DFT results

MACE-MPA-0+D3(BJ) (machine-learned potential) run on MgHg₂Zn₃Se₆ (space group P3m1) finished: lowest optical phonon at the zone centre (negative if imaginary) = 16.99 cm⁻¹
HSE06 run on CaMgAgY (space group F4̄3m), [110] axis strained uniaxially by +3.6% finished: lowest optical phonon at the zone centre (negative if imaginary) = 53.10 cm⁻¹